DFT results

Calculations on cleavage along the (110) plane of zirconium trialuminide [I4/mmm] (D0₂₃ structure, cleavage through one atomic plane with its atoms split between the two halves, Al outermost on both sides) with DFT (r2SCAN) (remark: r2SCAN probably overstates the clean faces' magnetism; this cut was chosen for its relaxed work, and a flat one may break fewer bonds) yield a decohesion stress at 1.05 Å opening without atomic relaxation of 20.7 GPa, a decohesion stress at 1.4 Å opening without atomic relaxation of 14.0 GPa, a decohesion stress at 1.9 Å opening without atomic relaxation of 7.45 GPa, a decohesion stress at 2.6 Å opening without atomic relaxation of 3.70 GPa and a decohesion stress at 3.6 Å opening without atomic relaxation of 1.27 GPa.
With DFT (r2SCAN), we obtain for (100) cleavage through a layer of substitutional Cd on Cu sites in copper [Fm3̄m] (cadmium sheet concentration 3.92/nm², equivalent to 1 in every 4 primitive planar cells, neutral supercell, split at an interlayer distance of 1.79 Å) a decohesion stress at 0.25 Å opening without atomic relaxation of 15.6 GPa, a decohesion stress at 0.45 Å opening without atomic relaxation of 19.9 GPa, a decohesion stress at 0.56 Å opening without atomic relaxation of 20.4 GPa, a decohesion stress at 0.65 Å opening without atomic relaxation of 20.1 GPa, a decohesion stress at 0.9 Å opening without atomic relaxation of 17.8 GPa and a decohesion stress at 1.4 Å opening without atomic relaxation of 11.0 GPa.
Calculations on cleavage on the (10-11) plane of TiB2 [P6/mmm] (AlB2-type structure, cut between atomic planes 1.36 Å apart, with B outermost on both sides) with DFT (r2SCAN) yield a decohesion stress at 0.15 Å opening without atomic relaxation of 32.7 GPa, a decohesion stress at 0.3 Å opening without atomic relaxation of 49.4 GPa, a decohesion stress at 0.45 Å opening without atomic relaxation of 55.7 GPa, a decohesion stress at 0.52 Å opening without atomic relaxation of 56.3 GPa, a decohesion stress at 0.6 Å opening without atomic relaxation of 55.6 GPa and a decohesion stress at 0.8 Å opening without atomic relaxation of 50.0 GPa.
With DFT (r2SCAN), we obtain for (101̄0) cleavage through a layer of substitutional Se on N sites in aluminum nitride [P6₃mc] (wurtzite phase, Se areal density 1.62 nm⁻², i.e. 1 per 4 in-plane primitive cells, no net charge, cleavage between atomic layers separated by 1.79 Å, mixed Al/N termination on each side) a decohesion stress at 0.25 Å opening without atomic relaxation of 34.4 GPa, a decohesion stress at 0.45 Å opening without atomic relaxation of 39.7 GPa, a decohesion stress at 0.65 Å opening without atomic relaxation of 37.0 GPa, a decohesion stress at 0.9 Å opening without atomic relaxation of 29.6 GPa, a decohesion stress at 1.4 Å opening without atomic relaxation of 15.0 GPa and a decohesion stress at 2.2 Å opening without atomic relaxation of 4.27 GPa.
With DFT (r2SCAN), we obtain for cleavage along the (110) plane of titanium monosilicide [Pnma] (FeB-type structure, b < c < a setting, cleaved across a 0.47 Å interplanar gap, Ti-terminated on both faces) a decohesion stress at 0.15 Å opening without atomic relaxation of 17.2 GPa, a decohesion stress at 0.3 Å opening without atomic relaxation of 26.5 GPa, a decohesion stress at 0.45 Å opening without atomic relaxation of 30.3 GPa, a decohesion stress at 0.52 Å opening without atomic relaxation of 30.6 GPa, a decohesion stress at 0.6 Å opening without atomic relaxation of 30.2 GPa and a decohesion stress at 0.8 Å opening without atomic relaxation of 26.4 GPa.
With DFT (r2SCAN), we obtain for cleavage through a sheet of Sb on Si sites in the (100) plane of Si [Fd-3m] (1.69 Sb per nm² or 1 per 4 primitive cells of the plane, neutral cell, cut between atomic planes 1.36 Å apart) a decohesion stress at 0.25 Å opening without atomic relaxation of 19.4 GPa, a decohesion stress at 0.45 Å opening without atomic relaxation of 28.9 GPa, a decohesion stress at 0.57 Å opening without atomic relaxation of 31.5 GPa, a decohesion stress at 0.65 Å opening without atomic relaxation of 30.0 GPa, a decohesion stress at 0.9 Å opening without atomic relaxation of 24.7 GPa and a decohesion stress at 1.4 Å opening without atomic relaxation of 13.9 GPa.
With DFT (r2SCAN), we obtain for cleavage through a sheet of interstitial C in the (100) plane of Mo [Im-3m] (2.52 C per nm² or 1 per 4 primitive cells of the plane, neutral cell, cut between atomic planes 1.58 Å apart) (remark: r2SCAN probably overstates the clean faces' magnetism) a decohesion stress at 0.25 Å opening without atomic relaxation of 31.2 GPa, a decohesion stress at 0.45 Å opening without atomic relaxation of 39.1 GPa, a decohesion stress at 0.58 Å opening without atomic relaxation of 40.1 GPa, a decohesion stress at 0.65 Å opening without atomic relaxation of 39.8 GPa, a decohesion stress at 0.9 Å opening without atomic relaxation of 36.0 GPa and a decohesion stress at 1.4 Å opening without atomic relaxation of 25.4 GPa.
Calculations on cleavage along the (101̄0) plane of magnesium [P6₃/mmc] (bulk interplanar distance at the cut d = 1.83 Å) with DFT (r2SCAN) yield a decohesion stress at 0.15 Å opening without atomic relaxation of 3.66 GPa, a decohesion stress at 0.3 Å opening without atomic relaxation of 6.03 GPa, a decohesion stress at 0.45 Å opening without atomic relaxation of 7.44 GPa, a decohesion stress at 0.6 Å opening without atomic relaxation of 8.11 GPa, a decohesion stress at 0.7 Å opening without atomic relaxation of 8.22 GPa and a decohesion stress at 0.8 Å opening without atomic relaxation of 8.12 GPa.